KBi2Cl8 in #65; r2SCAN+rVV10; reflectance (450 nm): 15 %; reflectance (550 nm): 11 %; reflectance (633 nm): 10 %; reflectance (650 nm): 10 %
Ba2CrO3F in #129; r2SCAN+U; hole mass (in the ab plane): 2.2 m_e
BaYBO4 in #11; r2SCAN meta-GGA; distance to the next valence band: 0.13 eV
CaMn3O5 in P21/m; HSE06 hybrid DFT; sizes of the largest moments within atomic spheres (Mn): 3.72 μB
CaLaMg2 in #225; r2SCAN meta-GGA; shear modulus: 19.1 GPa; Young's modulus: 47.6 GPa; Poisson ratio: 0.24; density: 3.00 g/cm³; hydrostatic bulk modulus: 30.9 GPa; universal anisotropy index: 2.0
gadolinium disilicate in #12; r2SCAN meta-GGA; shear modulus: 54.9 GPa; Young's modulus: 146 GPa; Poisson ratio: 0.33; density: 5.41 g/cm³; hydrostatic bulk modulus: 137 GPa; universal anisotropy index: 2.1; vs observed: Gd2Si2O7 (phase not stated): density 5.34 g/cm³
SrMg2PtSi in #107; r2SCAN meta-GGA; shear modulus: 31.7 GPa; Young's modulus: 81.7 GPa; Poisson ratio: 0.29; density: 5.39 g/cm³; hydrostatic bulk modulus: 64.1 GPa; universal anisotropy index: 0.20
MoRu in #12; r2SCAN meta-GGA; quadrupole coupling size (Ru): 24.4 MHz; highest NQR line (Ru): 6.57 MHz
VMoMn4 in #5; r2SCAN + spin-orbit coupling; magnetic anisotropy constant: 1.41 MJ/m³; magnetic anisotropy energy: 0.14 meV per magnetic atom
MgGa6Al2 in #15; r2SCAN meta-GGA; volume: 18.2 Å³/atom
Y3Cu2Ga7 in #166; r2SCAN meta-GGA; resistivity times mean free path along worst axis: 23.1 ×10⁻¹⁶ Ω m²
BaGd2CuO5 in Pnma; r2SCAN meta-GGA; energy above hull: 0.0 meV/atom; cohesive energy: 6.04 eV/atom; density: 7.77 g/cm³